First-principles data

NbW3CN3 (Cm, No. 8) by GGA-PBE -> energy of formation -0.4 eV per atom
MgY4ScOs2 (R-3m, No. 166), under 3 GPa pressure by GGA-PBE -> change in volume -3.282 %
NbAg (Pm-3m, No. 221) by r²SCAN -> energy of formation 0.6 eV per atom
In3Al4NAs6 (R3m, No. 160) by r²SCAN -> calculated band gap 0.0 eV
HfZr4O10 (R-3m, No. 166), under 10 GPa pressure by r²SCAN -> lattice constant a 3.552 Å, lattice constant c 43.50 Å, density 7.373 g/cm³, mean distance to the nearest neighbour 2.172 Å, shortest distance from Zr to its first shell of neighbours 2.176 Å, longest distance from Zr to its first shell of neighbours 2.181 Å
SnBiSbTe4, sheet by GGA-PBEsol -> ionization potential 5.0 eV
Sc3In2N5 (I4/mmm, No. 139) by LDA -> calculated smallest direct gap 0.467 eV
Cd2SnSiO6 (R3), -3.6% biaxial strain in the (10-10) plane by GGA-PBEsol -> volume 11 Å³ per atom